First-principles data

When monoclinic Sr3Mg2P4 (C2/m) is calculated with HSE06, the calculated smallest direct gap is 0.51 eV, the calculated electronic band gap Eg with SOC included is 0.46 eV and the calculated min. direct gap (incl. SOC) is 0.51 eV.
We ran r2SCAN on orthorhombic Zr3Mn6P5 (Pmmn) and found that its orbital-resolved DOS at EF for Zr 4d (eV⁻¹ per Zr atom) is 0.60, its orbital-resolved DOS at EF for Mn 3d (eV⁻¹ per Mn atom) is 0.68 and its orbital-resolved DOS at EF for P 3p (eV⁻¹ per P atom) is 0.11.
When rhombohedral Cu3Co3S8 (R-3m) is calculated with r2SCAN, the reflectivity at 450 nm is 45 %, the reflectivity at 550 nm is 47 %, the reflectivity at 633 nm is 43 % and the reflectivity at 650 nm is 42 %.
We ran r2SCAN on Rh2AuIn (Fm-3m) and found that its μ_0M_s is 0.12 T and its spin polarization at the Fermi level is -72 %.